Calculated properties

Formula  Case  Theory  Shortest Co-Co bond distance [Å]  Co-Co bond length (max) [Å]  Minimum substrate–adsorbate bond length d(Co–C) [Å]  d_max(Co–C) to the adsorbate [Å]
clean Co(0001)  surface Co atom (bonded to 9 Co, and to 3 C of the adsorbate; 0.3 Å above the adsorbate-free surface's top heavy atom) beside intact adsorbed hexafluorobutadiene, at a coverage of 1.19/nm²  r2SCAN+rVV10  2.47  2.60  1.97  2.30